Computed values

Cs₂Ca₂PAs (P4mm, No. 99) by hybrid DFT (HSE06) → theoretical minimum direct band gap 2.491 eV, Hill shear modulus 12.13 GPa, isotropic Young's modulus in the Voigt–Reuss–Hill (VRH) scheme 30.79 GPa, elastic modulus C11 48.85 GPa, elastic modulus C12 7.08 GPa, elastic modulus C13 14.22 GPa
KLaO2 (P63/mmc), on the lattice of KYO2 by DD-r2SCANH → theoretical Eg 5.89 eV
InB₃NP₃ (Pm, No. 6) by HSEsol → electronic DOS in a window of about ±0.2 eV centered on the Fermi energy 0.135 states/eV per atom
YSc₂AlC (P4/mmm, No. 123) by r2SCAN-L → formation energy from the elements -0.62 eV/atom